Simulation summary

r²SCAN with semicore states predicts that an O atom (bonded to 4 Zn at 1.97 to 2.04 Å) in amorphous In-Zn oxide (In:Zn = 1:5) (defect-free, quenched sample 4) (remark: such values missed their lab check; a learned potential made the glass) has a ¹⁷O C_Q of 3.29 MHz. r2SCAN meta-GGA predicts that an O atom (bonded to 3 In and 1 Ga; to 3 In without the defect; 3.60 Å from the defect) at an O vacancy holding one H (charge -1; as H on metal; the missing O was bonded to 2 In and 1 Ga; nearest metals Ga at 1.6 Å, In at 1.9 Å, In at 2.4 Å, In at 3.1 Å and Ga at 3.1 Å) in amorphous indium gallium oxide with an atomic In:Ga ratio of 2:1 (remark: such values missed their lab check; a learned potential made the glass; metals trap two of the electrons, and in HSE06 such forms are almost never as stable as charge +1) has a ¹⁷O C_Q of 2.30 MHz and an asymmetry parameter η of the electric field gradient tensor of 0.69. HSE06 on r²SCAN geometries gives an O atom (bonded to 2 In and 1 Ga; 2.32 Å from the defect) at interstitial H (charge -1; as H on metal; nearest metals Ga at 1.7 Å, Zn at 1.7 Å, Ga at 2.4 Å, In at 2.9 Å and In at 2.9 Å) in a-In–Ga–Zn–O with cation ratio In:Ga:Zn = 3:2:1 (remark: such values missed their lab check; a learned potential made the glass; usually not the lowest form at this charge) a ¹⁷O C_Q of 5.86 MHz. r2SCAN meta-GGA predicts that an O atom (bonded to 2 In and 1 Zn; 3.46 Å from the defect) at an O vacancy (charge +2; the missing O was bonded to 4 In; nearest metals In at 2.3 Å, In at 2.7 Å, In at 2.7 Å, In at 2.8 Å and In at 3.4 Å) in amorphous indium zinc oxide with an atomic In:Zn ratio of 5:1 (remark: such values missed their lab check; a learned potential made the glass) has a ¹⁷O C_Q of 4.49 MHz and an asymmetry parameter η of the electric field gradient tensor of 0.26. HSE06 on r²SCAN geometries gives an O atom (bonded to 1 In and 3 Zn; 3.61 Å from the defect) at an O vacancy holding one H (charge -1; as H on metal; the missing O was bonded to 1 In and 3 Zn; nearest metals Zn at 2.0 Å, Zn at 2.2 Å, In at 2.2 Å, Zn at 2.4 Å and Zn at 3.2 Å) in amorphous In-Ga-Zn oxide (In:Ga:Zn = 2:1:3) (remark: such values missed their lab check; a learned potential made the glass; it may ionize in a larger cell; metals trap two of the electrons, and in HSE06 such forms are almost never as stable as charge +1) a ¹⁷O C_Q of -1.34 MHz. HSE06 on r²SCAN geometries gives an O atom (bonded to 1 In and 2 Ga; 2.98 Å from the defect) at interstitial H (charge -1; as a hydroxyl; nearest metals Zn at 2.3 Å, Ga at 2.3 Å, In at 2.5 Å, Ga at 2.8 Å and Ga at 3.0 Å) in a-In–Ga–Zn–O with cation ratio In:Ga:Zn = 1:4:1 (remark: such values missed their lab check; a learned potential made the glass; metals trap two of the electrons, and in HSE06 such forms are almost never as stable as charge +1) a ¹⁷O C_Q of 5.11 MHz. r2SCAN meta-GGA predicts that an O atom (bonded to 1 In and 3 Zn; 2.87 Å from the defect) at interstitial H (charge -1; as a hydroxyl; nearest metals Zn at 2.5 Å, Zn at 2.7 Å, Zn at 2.8 Å, Zn at 2.8 Å and Ga at 3.0 Å) in amorphous In-Ga-Zn oxide (In:Ga:Zn = 1:1:4) (remark: such values missed their lab check; a learned potential made the glass; metals trap two of the electrons, and in HSE06 such forms are almost never as stable as charge +1) has a ¹⁷O C_Q of -2.00 MHz and an asymmetry parameter η of the electric field gradient tensor of 0.47. LAK on r²SCAN geometries gives an O atom (bonded to 1 In, 1 Ga and 1 Zn; 2.77 Å from the defect) at an O vacancy holding two H (charge 0; as two H on metals; the missing O was bonded to 1 In and 2 Ga; nearest metals Ga at 2.0 Å, In at 2.1 Å, Ga at 2.5 Å, In at 3.0 Å and Ga at 3.4 Å) in a-In–Ga–Zn–O with cation ratio In:Ga:Zn = 2:3:1 (remark: such values missed their lab check; a learned potential made the glass) a ¹⁷O C_Q of 2.92 MHz. LAK on r²SCAN geometries gives an O atom (bonded to 1 In and 3 Zn; 2.78 Å from the defect) at an O vacancy holding two H (charge 0; as two H on metals; the missing O was bonded to 2 In and 2 Zn; nearest metals Zn at 1.8 Å, In at 2.2 Å, In at 2.4 Å, Zn at 2.6 Å and Ga at 3.3 Å) in a-In–Ga–Zn–O with cation ratio In:Ga:Zn = 1:1:2 (remark: such values missed their lab check; a learned potential made the glass) a ¹⁷O C_Q of 2.85 MHz. LAK on r²SCAN geometries gives an O atom (bonded to 3 Ga at 1.88 to 2.01 Å) in amorphous In-Ga oxide (In:Ga = 1:5) (defect-free, quenched sample 3) (remark: such values missed their lab check; a learned potential made the glass) a ¹⁷O C_Q of 3.69 MHz. r²SCAN with semicore states predicts that an O atom (bonded to 2 Ga and 2 Zn at 1.83 to 2.35 Å) in amorphous gallium zinc oxide with an atomic Ga:Zn ratio of 1:1 (defect-free, melt-quenched sample 8) (remark: such values missed their lab check; a learned potential made the glass) has a ¹⁷O C_Q of -2.75 MHz. r²SCAN with semicore states predicts that an O atom (bonded to 4 Zn at 1.93 to 1.99 Å) in amorphous gallium zinc oxide with an atomic Ga:Zn ratio of 1:5 (defect-free, melt-quenched sample 4) (remark: such values missed their lab check; a learned potential made the glass) has a ¹⁷O C_Q of 1.16 MHz. LAK on r²SCAN geometries gives an O atom (bonded to 3 In and 1 Zn; 3.19 Å from the defect) at an O vacancy holding one H (charge -1; as H on metal; the missing O was bonded to 3 In; nearest metals In at 1.7 Å, In at 1.9 Å, In at 2.2 Å, In at 3.3 Å and In at 3.7 Å) in amorphous indium zinc oxide with an atomic In:Zn ratio of 2:1 (remark: such values missed their lab check; a learned potential made the glass; it may ionize in a larger cell; metals trap two of the electrons, and in HSE06 such forms are almost never as stable as charge +1; the sign means little, as η is near 1) a ¹⁷O C_Q of -2.20 MHz. LAK on r²SCAN geometries predicts that an O atom (bonded to 2 In and 2 Zn at 1.99 to 2.25 Å) in amorphous In-Zn oxide (In:Zn = 1:2) (defect-free, quenched sample 6) (remark: such values missed their lab check; a learned potential made the glass) has a ¹⁷O C_Q of 2.07 MHz. LAK on r²SCAN geometries gives an O atom (bonded to 3 In and 1 Ga; to 2 In and 1 Ga without the defect; 3.03 Å from the defect) at an O vacancy (charge +2; the missing O was bonded to 2 In and 1 Ga; nearest metals Ga at 1.3 Å, In at 2.4 Å, In at 2.5 Å, Zn at 2.9 Å and In at 3.3 Å) in a-In–Ga–Zn–O with cation ratio In:Ga:Zn = 10:1:1 (remark: such values missed their lab check; a learned potential made the glass; includes a lasting rearrangement of the glass) a ¹⁷O C_Q of 2.65 MHz. LAK on r²SCAN geometries gives an O atom (bonded to 2 In, 1 Ga and 1 Zn; 3.08 Å from the defect) at an O vacancy holding one H (charge +1; as H on metal; the missing O was bonded to 2 In and 1 Ga; nearest metals Ga at 1.8 Å, In at 2.5 Å, In at 2.5 Å, Zn at 3.2 Å and In at 3.6 Å) in amorphous In-Ga-Zn oxide (In:Ga:Zn = 5:1:6) (remark: such values missed their lab check; a learned potential made the glass) a ¹⁷O C_Q of 3.26 MHz. HSE06 on r²SCAN geometries predicts that an O atom (bonded to 3 Ga; 3.19 Å from the defect) (the lower in coupling of 2 such) at interstitial H (charge -1; as a hydroxyl; nearest metals Ga at 2.4 Å, Ga at 2.5 Å, Ga at 2.6 Å, Ga at 2.6 Å and Ga at 2.9 Å) in non-crystalline Ga2O3 (remark: such values missed their lab check; a learned potential made the glass; metals trap two of the electrons; includes a lasting rearrangement of the glass) has a ¹⁷O C_Q of 3.14 MHz. LAK on r²SCAN geometries gives an O atom (bonded to 1 Ga and 2 Zn; 3.85 Å from the defect) at an O vacancy holding one H (charge -1; as H on metal; the missing O was bonded to 1 Ga and 3 Zn; nearest metals Zn at 1.8 Å, Zn at 1.9 Å, Ga at 2.3 Å, Zn at 2.4 Å and Zn at 3.3 Å) in amorphous gallium zinc oxide with an atomic Ga:Zn ratio of 1:2 (remark: such values missed their lab check; a learned potential made the glass; metals trap two of the electrons, and in HSE06 such forms are almost never as stable as charge +1; includes a lasting rearrangement of the glass) a ¹⁷O C_Q of 4.09 MHz. r2SCAN meta-GGA predicts that an O atom (bonded to 2 In and 1 Ga; 3.26 Å from the defect) at an O vacancy with one H 3.9 Å away (charge -1; as H on metal; the missing O was bonded to 2 In and 1 Zn; the metals nearest to the vacant site are Ga at 1.1 Å, Zn at 1.8 Å, Zn at 2.0 Å, In at 3.3 Å and Zn at 3.4 Å) in amorphous In-Ga-Zn oxide (In:Ga:Zn = 3:1:1) (remark: such values missed their lab check; a learned potential made the glass; it may ionize in a larger cell; metals trap two of the electrons, and in HSE06 such forms are almost never as stable as charge +1) has a ¹⁷O C_Q of -3.67 MHz and an asymmetry parameter η of the electric field gradient tensor of 0.69. LAK on r²SCAN geometries predicts that an O atom (bonded to 4 In; 2.86 Å from the defect) at an O vacancy (charge +2; the missing O was bonded to 2 In and 1 Zn; nearest metals Zn at 1.9 Å, In at 1.9 Å, In at 2.3 Å, In at 3.1 Å and In at 3.2 Å) in a-In–Ga–Zn–O with cation ratio In:Ga:Zn = 4:1:1 (remark: such values missed their lab check; a learned potential made the glass) has a ¹⁷O C_Q of 2.06 MHz. LAK on r²SCAN geometries predicts that an O atom (bonded to 4 Zn at 1.92 to 2.02 Å) in amorphous indium zinc oxide with an atomic In:Zn ratio of 1:3 (defect-free, melt-quenched sample 6) (remark: such values missed their lab check; a learned potential made the glass; the sign means little, as η is near 1) has a ¹⁷O C_Q of -2.60 MHz. r2SCAN meta-GGA predicts that an O atom (bonded to 1 In, 2 Ga and 1 Zn; 3.29 Å from the defect) at an O vacancy (charge +2; the missing O was bonded to 2 In, 1 Ga and 1 Zn; nearest metals In at 2.3 Å, In at 2.5 Å, Ga at 2.5 Å, Zn at 2.5 Å and In at 3.3 Å) in a-In–Ga–Zn–O with cation ratio In:Ga:Zn = 1:2:1 (remark: such values missed their lab check; a learned potential made the glass) has a ¹⁷O C_Q of -2.64 MHz and an asymmetry parameter η of the electric field gradient tensor of 0.41. r2SCAN meta-GGA gives an O atom (bonded to 1 In and 2 Ga; 2.46 Å from the defect) at an O vacancy with one H 3.6 Å away (charge -1; as H on metal; the missing O was bonded to 2 In and 1 Ga; the metals nearest to the vacant site are Zn at 1.5 Å, In at 1.9 Å, Zn at 2.1 Å, Zn at 2.6 Å and Ga at 3.0 Å) in a-InGaZnO4 (cooling rate 270 K/ps) (remark: such values missed their lab check; a learned potential made the glass; metals trap two of the electrons, and in HSE06 such forms are almost never as stable as charge +1; includes a lasting rearrangement of the glass) a ¹⁷O C_Q of 4.63 MHz and an asymmetry parameter η of the electric field gradient tensor of 0.65. r2SCAN meta-GGA predicts that an O atom (bonded to 1 In and 2 Ga; 3.71 Å from the defect) at interstitial H (charge -1; as a hydroxyl; nearest metals In at 2.4 Å, Ga at 2.6 Å, In at 2.8 Å, Ga at 3.1 Å and Ga at 3.3 Å) in amorphous indium gallium oxide with an atomic In:Ga ratio of 1:1 (remark: such values missed their lab check; a learned potential made the glass; metals trap two of the electrons, and in HSE06 such forms are almost never as stable as charge +1) has a ¹⁷O C_Q of 5.05 MHz and an asymmetry parameter η of the electric field gradient tensor of 0.10. r2SCAN meta-GGA predicts that an O atom (bonded to 2 Ga and 1 Zn; 3.36 Å from the defect) at interstitial H (charge -1; as a hydroxyl; nearest metals Ga at 2.5 Å, Zn at 2.5 Å, Zn at 2.6 Å, Ga at 2.7 Å and In at 2.9 Å) in a-In–Ga–Zn–O with cation ratio In:Ga:Zn = 1:3:2 (remark: such values missed their lab check; a learned potential made the glass; metals trap two of the electrons, and in HSE06 such forms are almost never as stable as charge +1; includes a lasting rearrangement of the glass) has a ¹⁷O C_Q of 4.42 MHz and an asymmetry parameter η of the electric field gradient tensor of 0.76. HSE06 on r²SCAN geometries predicts that an O atom (bonded to 4 In; 3.66 Å from the defect) at two interstitial H from a split H2 (charge 0; as one H on metal and a hydroxyl; the metals nearest to either H are In at 1.7 Å, In at 2.7 Å, In at 2.8 Å, In at 2.9 Å and In at 3.2 Å) in non-crystalline In2O3 (remark: such values missed their lab check; a learned potential made the glass; includes a lasting rearrangement of the glass) has a ¹⁷O C_Q of 2.44 MHz. LAK on r²SCAN geometries gives an O atom (bonded to 2 In and 1 Ga; 3.77 Å from the defect) at an O vacancy (charge +2; the missing O was bonded to 2 Ga; nearest metals Ga at 2.2 Å, Ga at 2.7 Å, Ga at 2.9 Å, In at 3.4 Å and In at 3.5 Å) in amorphous indium gallium oxide with an atomic In:Ga ratio of 1:2 (remark: such values missed their lab check; a learned potential made the glass) a ¹⁷O C_Q of 4.86 MHz. HSE06 on r²SCAN geometries gives an O atom (bonded to 1 Ga and 2 Zn; 2.79 Å from the defect) at an O vacancy holding one H (charge -1; as H on metal; the missing O was bonded to 3 Ga; nearest metals Ga at 1.6 Å, Ga at 2.1 Å, Ga at 2.2 Å, Zn at 3.2 Å and Ga at 3.6 Å) in amorphous gallium zinc oxide with an atomic Ga:Zn ratio of 5:1 (remark: such values missed their lab check; a learned potential made the glass; metals trap two of the electrons) a ¹⁷O C_Q of 5.10 MHz. r2SCAN meta-GGA predicts that an O atom (bonded to 1 In and 3 Zn; 3.05 Å from the defect) at an O vacancy holding one H (charge -1; as H on metal; the missing O was bonded to 2 In, 1 Ga and 1 Zn; nearest metals Ga at 1.8 Å, In at 2.1 Å, In at 2.2 Å, Zn at 2.2 Å and In at 3.5 Å) in a-In–Ga–Zn–O with cation ratio In:Ga:Zn = 5:1:3 (remark: such values missed their lab check; a learned potential made the glass; it may ionize in a larger cell; metals trap two of the electrons, and in HSE06 such forms are almost never as stable as charge +1; the sign means little, as η is near 1) has a ¹⁷O C_Q of -2.23 MHz and an asymmetry parameter η of the electric field gradient tensor of 0.97. HSE06 on r²SCAN geometries predicts that an O atom (bonded to 2 In and 2 Zn; 2.63 Å from the defect) at an O vacancy (charge 0; the missing O was bonded to 4 In; nearest metals In at 1.4 Å, In at 2.0 Å, In at 2.4 Å, In at 2.5 Å and Zn at 3.3 Å) in amorphous indium zinc oxide with an atomic In:Zn ratio of 1:1 (remark: such values missed their lab check; a learned potential made the glass) has a ¹⁷O C_Q of 2.03 MHz. HSE06 on r²SCAN geometries gives an O atom (bonded to 2 Ga and 1 Zn; 2.99 Å from the defect) at an O vacancy holding one H (charge -1; as H on metal; the missing O was bonded to 3 Ga; nearest metals Ga at 1.6 Å, Ga at 1.7 Å, Ga at 2.2 Å, Zn at 3.3 Å and Ga at 3.5 Å) in amorphous gallium zinc oxide with an atomic Ga:Zn ratio of 2:1 (remark: such values missed their lab check; a learned potential made the glass; metals trap two of the electrons) a ¹⁷O C_Q of 4.72 MHz.